Computed values

## modified-fluorite RuO2, Al on the Ru site (Al_Ru), 1 in 8
r2SCAN+D3(BJ)-ATM results
electronic density of states near the Fermi level (within about 0.4 eV): 0.525 states/eV per atom

## hexagonal SnTi4PN2 (space group P-6m2), (11-20)-oriented surface, 7.8 Å film
vdW-DF3-opt2 results
E_vac − EF: 4.0 eV

## tetragonal NiCrN2 (space group I-42d), (110)-oriented surface, 9.1 Å film
r²SCAN results
remark: doubtful
E_vac − EF: 5.2 eV

## cubic AlMo (space group Fd-3m), Ge on the Al site (Ge_Al), 1 in 16
LDA results
remark: doubtful: it includes the strain energy of another functional's geometry
ΔE_sub: 0.9 eV

## monoclinic VNiO4 (space group C2/c)
PBEsol results
bulk elastic modulus: 95 GPa

## Co5Pd (space group P-3m1), (10-10) surface, 4.4 Å film
HISS results
remark: doubtful: the cells may be in different spin or electronic states, so their differences needn't come from the stated change
magnetic moment per atom: 1.8 μB/atom

## AuCu2Zn (space group Pmm2), In substituting for Zn, 1 in 8
r2SCAN+SOC results
electronic density of states near the Fermi level (within about 0.4 eV): 0.283 states/eV per atom

## rhombohedral Al9Y2Sr (space group R-3m), neutral Sr vacancy (V_Sr), 48-atom cell
PBEsol results
electronic density of states near the Fermi level (within about 0.4 eV): 0.441 states/eV per atom

## ReB2-type RuB2 (space group P63/mmc), (11-20)-oriented surface, 8.7 Å film
PET-OMAD-S (machine-learned potential) results
surface energy: 2.9 J m⁻²

## cubic NiSb2 (space group Pa-3), (001)-oriented surface, 9.3 Å film
HSE06 results
remark: doubtful: it includes the strain energy of another functional's geometry
surface energy: 0.5 J m⁻²

## YCuF6 (space group R-3), neutral O interstitial, 32-atom cell, from the pure elements
HSE06 results
remark: doubtful: it includes the strain energy of another functional's geometry
E_f: 2.6 eV

## 3R-InSe, Au on the In site (Au_In) (site 2 of 2), 12.5% Au
DD-RSH-CAM results
remark: doubtful
calculated widest gap in the density of states around EF: 0.673 eV
measured: undoped InSe (γ, R3m): band gap = 1.25 eV (single crystal, 298 K, PL peak energy, exfoliated multilayer flake about 20 nm thick, photoluminescence)

## monoclinic Al5Ni4Co (space group C2/m)
PBEsol results
bulk elastic modulus: 177 GPa

## monoclinic W3TaSSe7 (space group Cm), neutral Se vacancy (V_Se) (site 6 of 7), 24-atom cell
vdW-DF-cx results
remark: doubtful: the cells may differ in a second way, such as a distortion that only some of them made, so their differences needn't come from the stated change
electronic density of states near the Fermi level (within about 0.4 eV): 0.310 states/eV per atom

## tetragonal Hf5Te4 (space group I4/m), P on the Te site (P_Te), 1 in 12
r²SCAN results
ΔE_sub: -0.5 eV

## tetragonal Ru3Nb2Ca (space group P4/mmm), Mn on the Ru site (Mn_Ru) (14-fold site), 1 in 12
MACE-MPA-0 (machine-learned potential) results
ΔE_sub: 0.3 eV

## cubic antiperovskite Ca3GeO, Cl on the Ge site (Cl_Ge), 1 in 8
r2SCAN+rVV10 results
remark: doubtful: the moment doesn't fit the electron count, so bands are partly filled on this k-mesh
net magnetic moment of the simulation cell (spin only): 0.750 μB
highest spin magnetic moment among all atomic sites: 0.038 μB

## tetragonal Ni2UP2 (space group I4/mmm), neutral P vacancy (V_P), 25-atom cell
PBEsol results
electronic density of states near the Fermi level (within about 0.4 eV): 1.345 states/eV per atom
spin polarisation in the vicinity of the Fermi level: 46.49 %
net magnetic moment of the simulation cell (spin only): 7.49 μB
highest spin magnetic moment among all atomic sites: 1.389 μB

## K2TeI4 (space group I4/mmm)
TM results
ΔHf: -1.1 eV per atom

## K5H4F (space group Immm), (100) surface, 7.8 Å film
LDA results
remark: doubtful: it includes the strain energy of another functional's geometry
surface energy: 0.4 J m⁻²

## stannite-type CdCu2SiTe4, Bi on the Te site (Bi_Te), 1 in 16
r²SCAN results
lattice parameter along the a axis: 6.139 angstrom
cell parameter along the c axis: 11.94 angstrom
average nearest-neighbor distance at the 4-coordinate dopant site: 2.695 angstrom
volume change per atom: 0.453 %

## AuAg2 (space group I4/mmm), Cu substituting for Ag, 1 in 18
HSE06 results
ΔE_sub: 0.2 eV

## orthorhombic VK2Cl3F (space group Immm), (010)-oriented surface, 4.9 Å film
HSE12s results
remark: not the ground state
highest spin magnetic moment among all atomic sites: 2.440 μB

## Y2Pt2Ga2Sn (space group P1)
PBEsol results
ΔHf: -0.9 eV per atom